Calculated properties

[vdW-DF2] Ga₃Cu₂Ta (#123) (remark: without LO-TO splitting): highest optical phonon frequency at Γ = 176 cm^-1
[PBEsol+D3(BJ)] RbBrF2 (R-3m) (remark: without LO-TO splitting): highest optical phonon frequency at Γ = 464 cm^-1
[CHGNet 0.3.0+D3(BJ) (machine-learned potential)] CuSeO3 (P-1), at 8 GPa (remark: not the ground state; without LO-TO splitting): highest optical phonon frequency at Γ = 792 cm^-1
[PET-OMAD-S (machine-learned potential)] AlCu₂Ta (#123) (remark: without LO-TO splitting): highest optical phonon frequency at Γ = 287 cm^-1